formula; system; theory; remark; result
the aqueous cleavage of the Si-Sb bond of SiF3-SbH2 (a cluster model of antimony-doped silicon) by F⁻; 3 further explicit waters, etchant at 1 mol/L, associative path; r²SCAN-D4/SMD//B3LYP-D4; "this method missed its lab check; rough, as its top isn't a saddle"; "Gibbs energy barrier at 25 °C (largest rise from the reactants or any minimum reached first) 32.1 kJ/mol; log10 of the Eyring rate per bond in s⁻¹ (25 °C, 1 mol/L of etchant) 7.2"
reaction of the F⁻ anion with Sn(OH)3–OSn(OH)3 (model compound for SnO2) that cleaves the Sn–O linkage in water; 2 further explicit waters, etchant at 1 mol/L, an alternative to the lowest path found, a path on which the metal first binds the new group; PBE0-D3(BJ)/SMD//B3LYP-D4; "this method missed its lab check; the metal has fewer neighbors than in many solids, so may react far more easily than its film; the metal may hold too few waters; ωB97M-V's barriers on metals are below measured ones; forms with a further bridge, which can be much lower, were left out"; Gibbs energy barrier at 25 °C (largest rise from the reactants or any minimum reached first) 40.9 kJ/mol
cleavage of the Sn–O bond by H2O2 (O–O bond retained) in water for the Sn(OH)-OSnOH cluster model of SnO; 3 further explicit waters, etchant at 1 mol/L, a path on which the metal first binds the new group; LC-ωPBE-D3(BJ)/SMD//B3LYP-D4; "this method missed its lab check; the metal has fewer neighbors than in many solids, so may react far more easily than its film; the metal may hold too few waters; ωB97M-V's barriers on metals are below measured ones; forms with a further bridge, which can be much lower, were left out"; "Gibbs energy barrier at 25 °C (largest rise from the reactants or any minimum reached first) 38.4 kJ/mol; log10 of the Eyring rate per bond in s⁻¹ (25 °C, 1 mol/L of etchant) 6.1"
reaction of the F⁻ anion with SiF3–OSiH3 (model compound for SiO2) that cleaves the Si–O linkage in water; 1 further explicit water, etchant at 1 mol/L, associative path; r²SCAN-D4/SMD//B3LYP-D4; "this method missed its lab check; with so few waters the barrier may be far off"; "Gibbs energy barrier at 25 °C (largest rise from the reactants or any minimum reached first, even off the path) 67.0 kJ/mol; log10 of the Eyring rate per bond in s⁻¹ (25 °C, 1 mol/L of etchant) 1.0"
the aqueous cleavage of the Si-N bond of SiF3-N(SiH3)2 (a cluster model of silicon nitride) by F⁻; 1 further explicit water, etchant at 1 mol/L, an alternative to the lowest path found, associative path; ωB97M-V/C-PCM//B3LYP-D4; "this method missed its lab check; rough, as a constrained structure stands in for a saddle; with so few waters the barrier may be far off; ωB97M-V's Si-N barriers are far below those from measured etch rates"; Gibbs energy barrier at 25 °C (largest rise from the reactants or any minimum reached first) 77.1 kJ/mol
water-phase oxidation of Si-H in the SiGe model cluster SiH(GeH3)2-H by peroxyacetic acid with HF; 3 further explicit waters, etchant at 1 mol/L, its parts already together, one-step oxidation; r²SCAN-D4/SMD//B3LYP-D4; this method missed its lab check; "Gibbs energy barrier at 25 °C (largest rise from the reactants or any minimum reached first) 87.7 kJ/mol; log10 of the Eyring rate per bond in s⁻¹ (25 °C, 1 mol/L of preassociated etchant) -2.6"
HF2⁻ attack on an InCl2(H2O)-OIn(OH)2(H2O) cluster representing In2O3 with In–O bond rupture in aqueous medium; 3 further explicit waters, etchant at 1 mol/L, an alternative to the lowest path found, a path on which the metal first binds the new group; LC-ωPBE-D3(BJ)/SMD//B3LYP-D4; "this method missed its lab check; the metal has fewer neighbors than in many solids, so may react far more easily than its film; the metal may hold too few waters; ωB97M-V's barriers on metals are below measured ones; forms with a further bridge, which can be much lower, were left out"; Gibbs energy barrier at 25 °C (largest rise from the reactants or any minimum reached first) 46.1 kJ/mol
aqueous cleavage of the Ge-Ge bond of Ge(OH)-Ge at a corner of a ten-atom cage cut from germanium and capped with H, as on a (111) face (a cluster model of germanium) by HF; 3 further explicit waters, etchant at 1 mol/L, associative path; ωB97M-V/SMD//B3LYP-D4; "this method missed its lab check; rough, as its top isn't a saddle; ωB97M-V's barriers for Ge and SiGe are far above those from measured etch rates"; "Gibbs energy barrier at 25 °C (largest rise from the reactants or any minimum reached first) 130.1 kJ/mol; log10 of the Eyring rate per bond in s⁻¹ (25 °C, 1 mol/L of etchant) -10.0; log10 of the second-order Eyring rate constant per bond in L mol⁻¹ s⁻¹ (25 °C, dilute limit) -10.0"
Ge-O bond-breaking step in wet etching of GeO2 (modeled by the Ge(OGeH3)2(OH)-OGeH3 cluster) by liquid water; 3 further explicit waters, in pure water, an alternative to the lowest path found, associative path; PBE0-D3(BJ)/SMD//B3LYP-D4; this method missed its lab check; Gibbs energy barrier at 25 °C (largest rise from the reactants or any minimum reached first) 62.3 kJ/mol
aqueous cleavage of the Si-N bond of SiCl(OH)2-NHSiH3 (a cluster model of nitride with leftover Cl) by water (helped by NH3); 3 further explicit waters, etchant at 1 mol/L, associative path; LC-ωPBE-D3(BJ)/SMD//B3LYP-D4; "this method missed its lab check; ωB97M-V's Si-N barriers are far below those from measured etch rates"; "Gibbs energy barrier at 25 °C (largest rise from the reactants or any minimum reached first) 60.5 kJ/mol; log10 of the Eyring rate per bond in s⁻¹ (25 °C, 1 mol/L of etchant) 2.2"
the aqueous oxidation of the Ge-Ge bond of Ge(OGeH3)(GeH3)2-GeH3 (a cluster model of germanium under its native oxide) by H2O2; 3 further explicit waters, etchant at 1 mol/L, an alternative to the lowest path found, multistep oxidation; LC-ωPBE-D3(BJ)/SMD//B3LYP-D4; "this method missed its lab check; ωB97M-V's barriers for Ge and SiGe are far above those from measured etch rates"; Gibbs energy barrier at 25 °C (largest rise from the reactants or any minimum reached first) 173.2 kJ/mol
the aqueous cleavage of the Si-Si bond of Si(SiH3)(OH)2-SiH3 (a cluster model of silicon) by water; 2 further explicit waters, in pure water, direct path with no adduct; r²SCAN-D4/SMD//B3LYP-D4; "this method missed its lab check; a lower path may exist"; "Gibbs energy barrier at 25 °C (largest rise from the reactants or any minimum reached first) 89.1 kJ/mol; log10 of the Eyring rate per bond in s⁻¹ (25 °C, in pure water) -2.8"